First-principles data

With B2GP-PLYP-D3(BJ)//ωB97X-D3(BJ), we obtain for the gas-phase dissociative electron attachment e⁻ + GeMeEt → GeMe + C2H5⁻ (remark: not checked against measurements) a thermodynamic threshold energy at 0 K of 2.88 eV.

Calculations on the gas-phase dissociative electron attachment e⁻ + InH2Ph → InH2 + Ph⁻ with B2GP-PLYP-D3(BJ)//ωB97X-D3(BJ) (remark: not checked against measurements) yield a thermodynamic threshold energy at 0 K of 2.23 eV.